crystal, space group, system, functional, remark, net spin moment [Bohr magnetons per atom]
V3S2Se4, "P3m1, trigonal", -, PBEsol+SOC, -, 0.27
EuMgBi2, "I4/mmm, tetragonal", -, DFT (r2SCAN), -, 1.73
ZrMnIrSn, "F-43m, cubic", in the TiMnIrSn lattice, DFT (r2SCAN), doubtful, 0.79
Hf8NiCo3, "P4/mmm, tetragonal", +0.75% isotropic strain within the (001) plane, DFT (r2SCAN), -, 0.29
Gd2YMn4Sn4, Immm, -, DFT (PBEsol), not the ground state, 2.43
BiMnF6, "R-3, rhombohedral", -, DFT (r2SCAN), -, 0.50
Ti2CoPt2CuAl2, P-4m2, -, N12, not the ground state, 0.24
FePd2Cu, "I4/mmm, tetragonal", moments aligned in the same direction, WC, -, 0.94
Zr2Fe3Co, P63/mmc, on the lattice of Nb2Fe3Co, DFT (PBEsol), -, 0.21
RhNi6Au, "P4/mmm, tetragonal", -, SOGGA, -, 0.58
Pd4FeNi4, I4/mmm, -, HSE12s, -, 0.88
MnFe8Ni3, "Pmmm, orthorhombic", -, DFT-LDA, -, 1.97
C8H24N6NiO4, P-1, -, mBEEF, -, 0.05
W2VSe6, "C2/m, monoclinic", -, r2SCAN+rVV10, -, 0.10
Mn2CoS2O4, Cm, -, MS-B86bl, -, 0.58
TlAgMnSnBr6, R3, -, hybrid DFT (HSE06), -, 0.50
Mn2Au5Si, Pbam, -, DFT (PBEsol), -, 1.04
Pt3Fe3Cu2, Cmmm, -, DFT (r2SCAN), -, 1.33
Co12Cu3Pd, "P-6m2, hexagonal", -, TASK, -, 1.38
Cu5O8, F-43m, -, optB88-vdW, -, 0.36
Ir3Fe3Cu2, Cmmm, -2.4% biaxial strain in the (001) plane, hybrid DFT (HSE06), -, 1.58
Fe6C3N2, "R-3m, rhombohedral", in the Al6C3N2 lattice, hybrid DFT (HSE06), -, 1.75
Ru7Ge3Si, "P-6m2, hexagonal", -, DFT (PBEsol), -, 0.12
Ni5Cu2Au2, Immm, +2% biaxial strain in the (001) plane, BEEF-vdW, -, 0.20